Calculations on triclinic C6H8I4Hg2N2 (space group P-1, No. 2) (under 4 GPa) with HSE12 yield a calculated minimum direct energy gap of 2.884 eV.